When rhombohedral Sb₂ScAlO₆ (R3m, rhombohedral) is calculated with r²SCAN, the electron effective mass m* is 0.52 m_e.
When trigonal MgCd₃Zn₂Se₆ (P3m1, trigonal) is calculated with r2SCAN+rVV10, the electron effective mass m* is 0.13 m_e.
We ran GGA-PBEsol on FrCsTiCl6 (F-43m) and found that its electron effective mass m* is 2.52 m_e.
We ran HLE16 on triclinic Al₂AsPSe₆Te₂ (P1, triclinic) and found that its electron effective mass m* is 1.33 m_e.
We ran LDA on tetragonal BaMoO₄ (I4₁/amd, tetragonal) and found that its electron effective mass m* is 0.95 m_e.
We ran GGA-PBEsol on cubic Cs₂SiCl₆ (Fm-3m, cubic) and found that its electron effective mass m* is 0.64 m_e.
When kesterite Cu2CdGeS4 (I-4) is calculated with HSE, the electron effective mass m* is 0.19 m_e.
We ran HSE on tetragonal Ba₂HFI₂ (P-4m2, tetragonal) and found that its electron effective mass m* is 0.50 m_e.